DFT results

| compound | system | method | remark | XPS chemical shift of Al 2p3/2 from the substrate component [eV] |
|---|---|---|---|---|
| hydroxylated α-Al₂O₃(0001) (15.3 bridging OH/nm²) | surface Al atom (bonded to 5 O; 1.4 Å below the adsorbate-free surface's top heavy atom) beside intact adsorbed WF6, coverage 0.73 per nm² | HSE06 ΔSCF on r²SCAN+rVV10 geometries | its lab check passed, but had no case like this; a bond of the surface opens | 0.52 |